r2SCAN on r2SCAN+rVV10 geometries predicts that a surface Zr atom (bonded to 6 O and H; 1.4 Å below the adsorbate-free surface's top heavy atom) beside intact adsorbed SiH2(NHtBu)2 on bare m-ZrO<sub>2</sub>(-111) surface (areal coverage of 0.75 per square nanometer) has an initial-state Bader charge of Zr (no core hole) of 2.61 e and a Bader charge on core-ionised Zr, counting the hole's positive charge of 2.63 e.